compound & space group & system & functional & remark & result \\
\hline
W & Im-3m & free-standing 0.43 nm diameter [110] nanowire, 4 atoms per repeat & r2SCAN meta-GGA & this method missed its lab check on elements' work functions & work function 3.74 eV \\
InGaZnO$_4$ (amorphous) & - & O atom (bonded to 1 In, 1 Ga and 1 Zn; 3.03 Å from the defect) at an O vacancy holding one H (charge +1; as H on metal; the missing O was bonded to 3 In and 1 Zn; nearest metals In at 2.1 Å, In at 2.3 Å, In at 2.4 Å, Zn at 2.4 Å and Zn at 3.0 Å) & HSE06 on r2SCAN geometries & such values missed their lab check; a learned potential made the glass & quadrupole coupling C_Q of ¹⁷O -4.20 MHz \\
Al1 N1 & No. 186 & (10$\bar{1}$0) inversion domain boundary with the IDB* structure, 2% biaxial tensile strain in the plane, periodic repeat of 30 Å & HSE06 on r2SCAN geometries & not checked against measurements & calculated band gap narrowing 0.084 eV; valence band edge relative to the perfect crystal's 0.078 eV; conduction band edge relative to the perfect crystal's -0.005 eV; calculated band gap without the fault 5.384 eV \\
non-crystalline In-Ga oxide of metal composition In:Ga = 2:1 & - & O atom (bonded to 2 In and 1 Ga; 1.59 Å from the defect) at an O vacancy holding two H (charge +2; as one H on metal and a hydroxyl; the missing O was bonded to 4 In; nearest metals In at 2.1 Å, In at 2.2 Å, In at 2.3 Å, In at 2.6 Å and In at 3.6 Å) & r2SCAN meta-GGA & not checked against measurements; a learned potential made the glass; without the cell's charged background, about 0.2 eV higher per unit of positive charge; with the core hole its sign may differ & initial-state O 1s binding-energy shift (relative to its element's mean in the defect-free film) -0.15 eV; initial-state O 1s binding-energy shift (relative to the same atom without the defect) 0.43 eV \\
isolated neutral P–Kr atom pair & - & state: lowest found, ratio: interaction energy / unscreened nuclear repulsion energy & scalar-relativistic r2SCAN & not checked against measurements & screening function (0.2 Å apart) 0.260; screening function (0.25 Å apart) 0.201; screening function (0.3 Å apart) 0.157; screening function (0.35 Å apart) 0.125; screening function (0.4 Å apart) 0.103; screening function (0.45 Å apart) 0.0856 \\
TS2 (Si–O bond cleavage, SiO$_2$ model cluster Si(OH)$_3$-OSiH$_3$, aqueous F⁻ etchant) & - & 3 further explicit waters, etchant at 1 mol/L, associative path; at this point: Si-O breaks & B3LYP-D4/C-PCM & - & Si-O distance (bond to the leaving group) 2.361 Å; magnitude of the imaginary frequency 112 cm-1 \\
a-In–Ga–Zn–O with cation ratio In:Ga:Zn = 4:2:3 & - & In atom (bonded to 5 O; 3.76 Å from the defect) at an O vacancy holding one H (charge +1; as H on metal; the missing O was bonded to 1 In, 1 Ga and 2 Zn; nearest metals Zn at 1.9 Å, Zn at 2.0 Å, Ga at 2.9 Å, Ga at 3.0 Å and In at 3.7 Å) & r2SCAN meta-GGA & not checked against measurements; a learned potential made the glass; includes a lasting rearrangement of the glass; without the cell's charged background, about 0.2 eV higher per unit of positive charge; with the core hole its sign may differ & initial-state In 1s binding-energy shift (relative to its element's mean in the defect-free film) 0.25 eV; initial-state In 1s binding-energy shift (relative to the same atom without the defect) 0.13 eV \\
the asymmetric 78.6° tilt grain boundary about [110], (0 0 1)/(-7 7 2) in CsCl-type RuAl & - & - & RPBE & not checked against measurements & grain boundary energy 1.51 J/m² \\
gaseous Co(O)H2 & - & name: dihydridooxocobalt & ωB97M-V//ωB97X-D3(BJ) & not checked against measurements; unsure, as CCSD(T) disagrees; the double hybrid and the other functionals disagree; a species has a lower, rearranged form; the neutral has a lower form & adiabatic ionization energy (the cation is rearranged) 4.05 eV \\
vanadium on W's site in free-standing monolayer 2H-WTe$_2$ & - & - & HSE06 hybrid DFT & may be a broken-symmetry spin state; such sites, shapes and spins missed their lab check & net spin moment (charge -1) 0.0 μB \\
ZrO$_2$($\bar{1}$11) (monoclinic, clean surface) & - & ordered monolayer of the amine C8H19N (R-NH2 → RNH2*, R = octyl), 2.25 molecules/nm², 1 per cell & r2SCAN+rVV10 on rev-vdW-DF2 geometries & not checked against measurements & reaction energy per molecule (from the uncoated surface and the gas, negative if favourable) -2.04 eV \\
polar orthorhombic ZrO$_2$ (space group 29) with a cation-site Ce fraction of 6.25% & - & stress-free, one Zr$_{30}$Ce$_2$O$_{64}$ SQS, homogeneous ferroelectric reversal, oxygen shifting across the cation planes via the Pbcm phase & r2SCAN+rVV10 & - & mean travel of the anions relative to the cations 0.720 Å; effective charge of an anion over its travel -2.03 e \\
interstitial H in amorphous Ga-Zn oxide (Ga:Zn = 5:1) & - & mean over samples, Fermi level at the conduction band minimum, against ½H2 & HISS & a learned potential made the glass; the activation energy is too high, to judge by measurements & lowest formation energy plus long-range migration barrier (charge +1) 1.50 eV \\
N1 Ta1 & No. 187 & WC structure, uniaxial tensile stress along [2$\bar{1}$$\bar{1}$0] superimposed on a constant 2 GPa hydrostatic tension, stress and strain measured from the hydrostatically prestressed state & r2SCAN meta-GGA & - & transverse strain (perpendicular to the load and to [0001], at 15% tensile strain) -3.9 %; transverse strain (perpendicular to the load and to [0001], at 17.5% tensile strain) -4.6 %; transverse strain (perpendicular to the load and to [0001], at 20% tensile strain) -5.2 %; transverse strain (perpendicular to the load and to [0001], at 22.5% tensile strain) -6.1 %; transverse strain (perpendicular to the load and to [0001], at 25% tensile strain) -7.1 %; transverse strain (perpendicular to the load and to [0001], at 27.5% tensile strain) -8.1 % \\
amorphous SiO$_2$ with a methylated surface, used as a model of SiOCH, having 2.8 Si-CH$_3$ and 1.4 OH per square nanometer & - & reaction hexyne → C6H10(CH3)* (in which the surface's Si-C bond parts, with what it took from the surface in brackets; hexyne = 3-hexyne), in-plane cell area 1.45 nm² & r2SCAN+rVV10 & one patch of a glass that a learned potential made; the slab may have a lower form & C-Si distance at the transition state (a bond that the reaction forms) 1.96 Å; C-C distance at the transition state (a bond that the reaction forms) 2.01 Å; Si-C distance at the transition state (a bond that the reaction breaks) 2.00 Å; lower bound on the transition state's imaginary frequency 565 cm-1 \\
YF$_3$(010) & - & reaction Y* + 3 F* + 3 Sn(acac)2(g) → Y vacancy + Y(acac)3(g) + 3 SnF(acac)(g) at a top Y atom (originally bonded to 8 F), 1.66 nm² slab cell & HSE06-D3(BJ)//r2SCAN+rVV10 & r2SCAN+rVV10 missed its lab check on which materials etch & overall reaction energy per atom removed 3.83 eV \\